First-principles data

| crystal | symmetry | case | functional | remark | ²⁷Al isotropic hyperfine coupling constant [MHz] | axial part b of the aluminum-27 hyperfine interaction (A∥ = A$_{iso}$ + 2b) [MHz] |
|---|---|---|---|---|---|---|
| alpha-aluminium oxide | No. 167 | Rh$_\text{i}$, charge +2, spin 1/2, about Ci symmetry, nucleus: Al with 6 O at 1.82 to 1.99 Å, 3.73 Å from the atom with the most spin, mean of 2 alike | PBEsol on HSE06 geometries | the isotropic part lacks core polarization | 10.7 | 1.27 |
| wurtzite aluminium nitride | - | nearest-neighbor Hf$_\text{Al}$–Ti$_\text{Al}$ pair, charge 0, spin 1, about C1 symmetry, nucleus: Al with 4 N at 1.87 to 1.90 Å, 5.32 Å from the atom with the most spin | HSE06 | the isotropic part lacks core polarization | 8.66 | 0.57 |
| HfZrO4 | Pc | Al on Zr's site next to La on Hf's site, polar orthorhombic phase, Hf and Zr in alternate (001) planes, charge -1, spin 1/2, about C1 symmetry, nucleus: Al with 5 O at 1.84 to 1.99 Å, part of the defect, 1.88 Å from the atom with the most spin | PBEsol on HSE06 geometries | this charge is never the stable one; the isotropic part lacks core polarization | -8.92 | 0.98 |